Task: estimate the DFT-PBEsol result for the band of the Ru-C stretch of CH bonded to two C and Ru (mixed with the skeletal bend at CH bonded to two C and Ru; one mode per cell) at the reacting site before the step C5H5* + H* → CpH (earlier: CpH dissociates at a bond to H) on clean Ru(0001) (supercell cross-section 1.0 nm²).
Answer: mean length of the bonds involved in the stretch 2.124 Å

Task: estimate the rev-vdW-DF2 result for Me-amd adsorbed on Al/Cu-terminated η2-CuAl(001) (axes b < c < a) (Me-amd: N,N'-dimethylacetamidinate).
Answer: net charge of the adsorbed species by Bader analysis -0.94 e, ΔΦ upon adsorption (1 adsorbate per 1.23 nm²) -0.90 eV and ω_max of the adsorbate (harmonic) 3079 cm⁻¹

Task: estimate the r2SCAN+rVV10 result for a top Mn atom (originally bonded to 5 Cl) carrying 2 CNCH3 on MnCl₂ (10-14) surface (1.58 nm^2 surface supercell) (remark: a state may be metastable).
Answer: Bader net atomic charge (NAC) of Mn 1.45 e, total Bader charge on the ligands 0.11 e, displacement of the Mn atom away from the surface 0.32 Å, shortest Mn-surface bond distance, d_min 2.44 Å and number of surface bonds retained by the Mn atom 4

Q: What does r2SCAN+rVV10 give for Ca_Hf in 1T-HfS₂ (P-3m1, No. 164) (remark: this charge state isn't settled)?
A: The minimum Ca–S interatomic distance in charge state -1 is 2.65 Å and the magnitude of the Ca displacement from its lattice site for defect charge -1 is 0.05 Å.

Q: What does ωB97M-V/SMD//B3LYP-D4 give for the breaking of the Si-N bond by OH⁻(aq) in SiN_x modeled as the cluster Si(OH)₃-NHSi(NH₂)₃ (1 M etchant, 3 more waters treated explicitly, associative channel) (remark: this method missed its lab check; ωB97M-V's Si-N barriers are far below those from measured etch rates)?
A: The free energy of activation ΔG_act (25 °C, max. rise from reactants or any prior minimum) is 54.9 kJ/mol, the log10(k_Eyring/s⁻¹) per bond at 25 °C with 1 mol/L etchant is 3.2 and the decimal logarithm of the second-order Eyring rate coefficient per bond in dm³ mol⁻¹ s⁻¹ at 25 °C and infinite dilution is 3.2.

Q: What does HSE06 on r2SCAN geometries give for an O atom (bonded to 2 In and 2 Zn; 3.58 Å from the defect) at interstitial H (charge -1; as H on metal; nearest metals Zn at 1.6 Å, In at 1.8 Å, Zn at 2.4 Å, Zn at 2.9 Å and Zn at 3.1 Å) in amorphous In-Zn oxide (In:Zn = 1:2) (remark: such values missed their lab check; a learned potential made the glass; usually not the lowest form at this charge)?
A: The oxygen-17 quadrupolar coupling C_Q is -3.53 MHz.

Q: What does DFT-r2SCAN give for Hf on Al's site in a stack of amorphous Al2O3 between Mo(110) electrodes with 6.2 more O per nm² (2.3 Å from the electrode's outer plane at interface 1, at a site bonded to 5 O, 8.9×10¹³ per cm²) (remark: one site in one model; not checked against measurements)?
A: The formation energy at the electrode's Fermi level (against hcp Hf and fcc Al) is -0.59 eV.

Task: estimate the DFT-HSE06 result for Rh_Ti in tetragonal TiPbO₃ (P4mm, No. 99) (remark: less sure for a partly filled d or f shell; a charge may not be stable; a lower state may be missing; the host's gap is unsure).
Answer: (2−/3−) defect level above the top of the valence band 2.96 eV and (2−/3−) defect level below the bottom of the conduction band 0.16 eV

Task: estimate the r2SCAN+rVV10 result for a surface Ir atom (bonded to 9 Ir, and to Cl of the adsorbate; level with the adsorbate-free surface's top heavy atom; one of 6 alike) beside the adsorbed product of the step WCl4* → WCl3* + Cl* (earlier: WCl5 dissociates at its bond to Cl) on clean Ir(111) (surface concentration Γ = 0.98 nm⁻²) (remark: the product may have lower forms).
Answer: lower end of the Ir–Ir bond-length range 2.62 Å, d_max(Ir–Ir) 2.80 Å and interatomic distance of the Ir-Cl bond (substrate to adsorbate) 2.53 Å

Task: estimate the r2SCAN+rVV10 result for a polar Pca2_1 ZrO₂(001) slab between the (110) faces of two tungsten electrodes shorted together (8 cation planes thick, bcc W strained to fit the film, abrupt single-domain model, polarization counted from cubic fluorite, with 1/2 H added for each outermost cation at its top interface, polarized away from the top interface, planes counted from the interface that the polarization points away from) (remark: not checked against measurements).
Answer: mean net Bader charge on the cations of cation layer 1 2.49 e, mean net Bader charge on the cations of cation layer 2 2.68 e, mean net Bader charge on the cations of cation layer 3 2.68 e, mean net Bader charge on the cations of cation layer 4 2.68 e, mean net Bader charge on the cations of cation layer 5 2.68 e and mean net Bader charge on the cations of cation layer 6 2.68 e

Q: What does HSE06 on r2SCAN geometries give for a Ga atom (neighbours O at 1.79, 1.83 and 1.84 Å; nearest metal Ga at 2.75 Å; 2.03 Å from the defect) at an O vacancy holding one H (charge 0; as H on metal; the missing O was bonded to 1 In and 2 Ga; nearest metals Ga at 2.0 Å, Ga at 2.3 Å, In at 2.4 Å, In at 2.7 Å and In at 3.5 Å) in amorphous In-Ga mixed oxide with a molar In-to-Ga ratio of 1:1 (remark: not checked against measurements; a learned potential made the glass; this method's Ga and In couplings were 30 to 70% too small in two measured radicals; the isotropic part lacks core polarization; this form is never the stable one in HSE06)?
A: The isotropic hyperfine parameter for ⁶⁹Ga is 660 MHz, the principal ⁶⁹Ga hyperfine coupling constant of smallest magnitude is 604 MHz, the gallium-69 principal hyperfine parameter A of intermediate magnitude is 611 MHz and the ⁶⁹Ga hyperfine coupling A_zz (largest-magnitude principal value) is 764 MHz.

Task: estimate the DD-PBE0 result for the N₂ interstitial in amorphous Ga-Zn oxide with a cation ratio of Ga:Zn = 5:1 (adjacent to a void, where the charge 0 state is an N₂ molecule with no metal bound to either N, Fermi energy at the conduction band edge, relative to gaseous N₂) (remark: a learned potential made the glass; not checked against measurements; without dispersion; one site in one model).
Answer: defect formation energy E^f[X^q] for q = 0 1.55 eV

Task: estimate the DFT-r2SCAN result for layered hexagonal (held flat) AlN with Mg on 12.5% of the cation sites and Zr on 12.5% of the cation sites, with the dopants confined to every second basal plane (fully relaxed Al₃₆Mg₆Zr₆N₄₈ supercell) (remark: not checked against measurements).
Answer: a 3.392 Å and unit-cell edge c 4.279 Å

Task: estimate the r2SCAN on HSE06 geometries result for a Si_Hf-Si_Hf pair in ordered Hf₀.₅Zr₀.₅O₂ (Pc, No. 7) (polar orthorhombic phase, Hf and Zr in alternate (001) planes, charge -1, spin 1/2, about C1 symmetry, nucleus: Hf with 7 O at 2.10 to 2.24 Å, 3.68 Å from the atom with the most spin) (remark: this charge is never the stable one).
Answer: Voronoi spin population of the atom 0.010 electrons

Task: estimate the binary-encounter-Bethe (BEB) theory on Hartree-Fock orbitals with an ωB97M-V threshold result for gaseous TeI3 (name: tellurium triiodide) (remark: this method missed its lab check).
Answer: peak value of the total electron ionisation cross-section Q_ion 20.4 Å²

Q: What does rev-vdW-DF2//r2SCAN+rVV10 give for the reaction AlCH3(g) → AlCH3* (adsorption of a growth species) on clean InN(11-20) (1.40 nm² cell) (remark: not checked against measurements)?
A: The energy of adsorption (negative when energetically favourable) is -3.15 eV.

Task: estimate the r2SCAN on HSE06 geometries result for Tc_Sn in tetragonal rutile SnO₂ (charge +1, spin 1, about C2h symmetry, nucleus: Tc with 6 O at 1.94 to 1.99 Å, part of the defect and with the most spin) (remark: not checked against measurements).
Answer: eQV_zz/h for the technetium-99 nucleus 45.8 MHz

Task: estimate the rev-vdW-DF2 result for the band of the Si-O stretch of OH bonded to Hf and Si (one mode per cell) at the reacting site before the step O-HfBr3* + H → O-HfBr2* + HBr (earlier: HfBr4 binds at O-H and loses Br as HBr) on Q³ α-cristobalite SiO₂(101) surface (4.9 SiOH nm⁻²) (supercell cross-section 1.6 nm²) (remark: not checked against measurements; less sure, as it couples to atoms that were held).
Answer: IR intensity per cell with the field normal to the surface 39 km/mol

Q: What does r2SCAN+rVV10 give for antipolar o-Hf₀.₅Zr₀.₅O₂ (Pbca) with 6.25% of cation sites occupied by Y and 6.25% by P (0 GPa, Hf₁₄Zr₁₄Y₂P₂O₆₄ quasirandom supercell, single configuration) (remark: not checked against measurements)?
A: The total energy difference with respect to the polar Pca2_1 polymorph is 13.8 meV per formula unit.

Task: estimate the RPBE//rev-vdW-DF2 result for the reaction 12 ScSi(s) + [Sc(N(CH3)2)3]2(g) → 8 ScH2(s) + 6 ScN(s) + 12 SiC(s) + 10 H2(g) (remark: this method missed its lab check, putting depositions too far uphill).
Answer: ZPE-uncorrected reaction energy (electronic energies only) -9.55 eV, reaction free energy ΔG(T = 200 °C, p_i = 1 bar for each gas) -16.12 eV, reaction free energy ΔG(T = 300 °C, p_i = 1 bar for each gas) -16.69 eV and reaction free energy ΔG(T = 400 °C, p_i = 1 bar for each gas) -17.31 eV

Task: estimate the optB88-vdW//rev-vdW-DF2 result for the fragmentation of the Si(CH₃)₃(OC(CF₃)(CHC(CF₃)(O))) adsorbate into surface-bound Si(CH₃)₂(OC(CF₃)(CHC(CF₃)(O))) and CH₃ species on the copper (111) surface (remark: not checked against measurements).
Answer: reaction energy with each species adsorbed separately 0.82 eV

Task: estimate the r2SCAN+rVV10 result for the etch step (*As)2(*AsBr)GaBr → the surface without it + GaBr(g) (GaBr leaving; once the site has reacted with 1 Br2) on unpassivated GaAs(110) surface (supercell cross-section 1.35 nm²) (remark: not checked against measurements; it's only for a move to another site).
Answer: ΔE_rxn to the adsorbed (pre-desorption) products 1.53 eV

Task: estimate the ωB97M-V/SMD//B3LYP-D4 with no outer waters result for [Y(C₂H₄O₇P₂)(H₂O)₄]⁻ dissolved in water (capped trigonal prismatic, singlet, ligand bound by 3 phosphoryl O, protonated at alcohol O; ligand, in any protonation state: 1-hydroxyethane-1,1-diphosphonate).
Answer: lowest Y–O(P) Wiberg bond order 0.41, max. Wiberg bond order Y···O (ligand phosphoryl) 0.51, lowest Y–OH2 Wiberg bond index 0.30 and maximum yttrium–water bond order (Wiberg) 0.33

Q: What does r2SCAN molecular dynamics give for the recoil ejection of Ge from the surface of fluorinated rutile GeO2(110), with 5.6 terminal F and 5.6 bridging F per nm² (outward normal kick, Ge site with 4 Ge-O and 2 Ge-F bonds to the surface, 1.96 Å down from the uppermost atom, 1.07 nm² surface cell at 0 K) (remark: not checked against measurements; it passes close to another atom)?
A: The E_th for ejection of Ge as GeF₂ is 16.7 eV.

Task: estimate the r2SCAN+rVV10 result for the etch step (*N)2(*NH)Si(NH2) + HF(g) + HF(g) → (*N)(*NH)SiF(NH2) + *NH + HF(g) (HF breaking the Si-N back bond (to *N), with a second HF as the proton's relay) on β-Si₃N₄ (0001) slab with 6.0 surface NH₂ and 6.0 surface NH per square nanometer (1.50 nm^2 surface supercell) (remark: this method missed its lab check on barriers; a better way to the gas may need less; a higher saddle may lie on the way; the saddle covers only a later part of the step).
Answer: overall energy barrier, desorption included (largest energy rise from any state to any later state) 2.18 eV

Q: What does rev-vdW-DF2//r2SCAN+rVV10 give for the reaction O-H* + RuCp2 → O-Ru(C5H5)* + CpH (first ligand exchange) on hydroxylated monoclinic HfO2(-111), with 2.3 terminal OH and 2.3 bridging OH per nm² (1.31 nm² cell) (remark: r2SCAN+rVV10 missed its lab check on barriers; the path ends above the lowest product, and the step's own rise may be far lower; the reference surface relaxed to a lower form)?
A: The overall activation energy, largest rise from any state to a later one, with desorption included is 2.75 eV.

Task: estimate the r2SCAN-D4//ωB97X-D3(BJ) result for gaseous NbCl4(NEtMe) (name: tetrachloro(ethylmethylamido)niobium) (remark: not checked against measurements; the ion is at best metastable).
Answer: adiabatic IP 8.12 eV

Q: What does r2SCAN+rVV10 give for the reaction B-O + HCl → B-Cl + H-O of one molecule with one B-O bond in BSG oxide with a 4:15 B-to-Si atomic ratio (simulation cell Si₃₀B₈O₇₂) (for cleavage of an individual 1.37 Å B–O bond chosen for a low-lying transition state, target B bearing 3 O, departing O shared by 1 B and 1 Si, bridging angle 130°) (remark: barely checked against measurements; the glass is a bond-switching model; probably about 0.2 eV too low, to judge by coupled cluster on molecules; the attacked bond doesn't fully break)?
A: The E_TS (vs. free gas + empty glass) is 0.42 eV and the reaction barrier measured from the molecule's most stable state beside the bond is 0.88 eV.

Task: estimate the ωB97M-V//ωB97X-D3(BJ) result for the post-reactive complex for WH₂F₄ + BH₃ → WH₃F₃ + BH₂F (ligand exchange, gas phase) (S = 0) (remark: not checked against measurements).
Answer: enthalpy relative to the separated reactants at 298 K -149.1 kJ/mol

Task: estimate the LAK on r2SCAN geometries result for GaAlAs₂ in the P-4m2 structure with 12.5% Mg occupancy of the Ga sublattice (1.4×10²¹ cm⁻³) (ordered alloy, periodic dopants in charge state q = 0, undoped lattice parameters from r2SCAN, w/o SOC) (remark: not checked against measurements).
Answer: dopant-induced VB edge shift (host-core reference) 0.091 eV, remaining spectral weight at the top of the valence band 96 %, projection of the VBM state onto Mg 0.9 %, shift of the conduction band minimum on doping, referenced to the host atomic cores 0.213 eV, Bloch spectral weight of the CB edge 85 % and Mg share of the CB edge 0.6 %

Task: estimate the HSE06 on r2SCAN+rVV10 geometries result for wurtzite ZnO co-doped with Na (4.17% of cation sites) and B (4.17% of cation sites) (0 GPa, one Zn₄₄Na₂B₂O₄₈ quasirandom supercell, spatially uniform +P to −P switching through P6_3/mmc).
Answer: theoretical E_g (at the transition state) 2.67 eV

Q: What does r2SCAN+rVV10 give for perovskite BaTiO3 with 1 Na for Ba and 1 Ta for Ti in 8 formula units (one quasi-random cell, stress-free, space group Cm) (remark: not checked against measurements)?
A: The Na-site ECoN is 10.7, the largest sodium shift from the ideal position is 0.27 Å, the average Ti bond length is 1.948 Å, the minimum bond length around Ti is 1.837 Å, the Ti-site ECoN is 5.1 and the largest titanium shift from the ideal position is 0.24 Å.